First-principles data

transition-state theory on optB88-vdW//r2SCAN+rVV10 gives tricarbonyl(1,3-cyclohexadiene)ruthenium adsorbed on a full inhibitor layer of butanal (bound by butanal → C4H7O* + ½ H2; 5.6 per nm²) on clean TiN (100) facet (at a gas pressure of 10 Pa, in a 1.78 nm² simulation cell) (remark: not checked against measurements; its electronic state is in doubt; with estimated vibrations) a log10(θ) at adsorption-desorption equilibrium for the intact molecule, 250 °C, reactions ignored of -6.9.

r2SCAN on r2SCAN+rVV10 geometries gives a Pca2_1 Hf0.5Zr0.5O2 (110) slab in vacuum (10 cation layers) (polar axis along c, alternating Hf and Zr planes, clean surfaces) (remark: not checked against measurements) a γ_surf (mean of both faces) of 1.73 J/m2, a relative energy ΔE referenced to monoclinic P21/c bulk of 451.8 meV per cation, an energy of the uncleaved crystal above the bulk monoclinic phase (space group P21/c) of 55.3 meV per cation and an abs(E_vac(top face) − E_vac(bottom face)) of 0.01 eV.

ωB97M-V//ωB97X-D3(BJ) predicts that the Mg⁺ + Br + 2e⁻ channel of gas-phase MgBr electron ionization (remark: not checked against measurements) has a minimum energy thermochemically required for the reaction at 0 K of 10.09 eV.

DFT-HSE06 predicts that N_O in amorphous In-Ga-Zn-O (In:Ga:Zn = 2:2:1) (averaged over sites, Fermi level at E_C, chemical potentials from ½N2 and ½O2) (remark: a learned potential made the glass; not checked against measurements, and a related check on crystals missed; a single hole may be bound too weakly) has a formation energy in charge state 0 of 4.70 eV.

r2SCAN-D4//ωB97X-D3(BJ) gives the H⁻ + WF3⁺ ion-pair channel of gas-phase WHF3 under electron impact (remark: not checked against measurements; a ground state's spin is unsure) a minimum energy thermochemically required for the reaction at 0 K of 10.45 eV.

DFT-HSE06 predicts that the complex formed by silicon-site magnesium and hydrogen in an interstitial position (Mg(Si)–H(i)) in low quartz (SiO2) (net magnetization 1 μB (q = +2), 0 μB (q = +1)) (remark: it has rearranged away from the named sites; the same atoms are lower as another defect; such values missed their lab check) has an accepting-mode phonon energy ħΩ for charge state +2, along the +2/+1 configuration coordinate of 35 meV, a lattice relaxation energy in charge state +1, starting from the relaxed structure of charge state +2 of 1.63 eV, a Huang–Rhys factor S for relaxation in charge state +1 from the geometry of charge state +2 of 33, an accepting-mode phonon energy ħΩ for charge state +1, along the +2/+1 configuration coordinate of 43 meV and a PL band width W(0 K) for electron capture by the +2 state of 0.72 eV.

r2SCAN+rVV10//PBE0-D3(BJ) gives the gas-phase reaction Al(N(CH3)2)2(Me-amd) → Al(N(CH3)2)(Me-amd) + N(CH3)2 (Me-amd: N,N'-dimethylacetamidinate) (remark: not checked against measurements) a ΔH_r(T = 298 K) of 361.9 kJ mol⁻¹.

transition-state theory on ωB97M-V//PBE0-D3(BJ) predicts that the gas-phase reaction HfI4 + H2O → HfI3(OH) + HI (remark: not checked against measurements; the barrier from the reactants' complex may be much higher) has a common logarithm of the pseudo-unimolecular rate constant in s⁻¹ at 200 °C with the co-reactant at 100 Pa of 1.4, a common logarithm of the pseudo-unimolecular rate constant in s⁻¹ at 300 °C with the co-reactant at 100 Pa of 1.8 and a common logarithm of the pseudo-unimolecular rate constant in s⁻¹ at 400 °C with the co-reactant at 100 Pa of 2.0.

transition-state theory with Eckart tunneling on PBE0-D3(BJ)//ωB97X-D3(BJ) predicts that the gas-phase reaction Si(CH3)2(N(CH3)2)2 + Si(O)(OSiH3)3 → Si(CH2)(CH3)(N(CH3)2)2 + Si(OH)(OSiH3)3 (second reactant: a molecular model of a non-bridging oxygen, which is an Si-O radical; surface modeled: silica) (remark: not checked against measurements; overstated, as the saddle lies below the reactants) has a log10 of the bimolecular rate constant in cm³/(molecule·s) at 100 °C (high-pressure limit) of -13.0, a log10 of the bimolecular rate constant in cm³/(molecule·s) at 200 °C (high-pressure limit) of -14.0, a log10 of the bimolecular rate constant in cm³/(molecule·s) at 300 °C (high-pressure limit) of -14.6 and a log10 of the bimolecular rate constant in cm³/(molecule·s) at 400 °C (high-pressure limit) of -15.0.

rev-vdW-DF2 gives CH3N(CH2)NH2_ads on iridium (111) a Bader charge on the adsorbate (net) of 0.09 e, an adsorption-induced work function change at a coverage of one adsorbate per 1.03 nm² of -1.68 eV and a highest harmonic vibrational frequency of the adsorbate of 3310 1/cm.

ωB97M-V/SMD//B3LYP-D4 gives the aqueous oxidation of the Si-Si bond of Si(SiH3)(OH)2-SiH3 (a cluster model of silicon) by H2O2 with H3O⁺ (3 further explicit waters, etchant at 1 mol/L, its parts already together, multistep oxidation) (remark: this method missed its lab check; in ωB97M-V/SMD it lies below a neighboring minimum, so is no barrier from that side) a relative Gibbs energy of TS1 (Si-O bond forming and H transfer, 25 °C, separated reactants taken as zero) of 42.9 kJ mol⁻¹.

rev-vdW-DF2 gives the band of the As-H stretch of AsH2 bonded to Si (the lower in wavenumber of 2 such; one mode per cell) at the reacting site after the step AsH3(g) → AsH2* + H* (at neighbouring atoms of two dimers in one row (bare Si and bare Ge)) on bare silicon (001) surface with a 2×1 reconstruction (lateral cell size 2.4 nm²) (remark: not checked against measurements; the product may have lower forms) an IR band intensity per simulation cell (electric field along the surface normal) of 0.9 km/mol.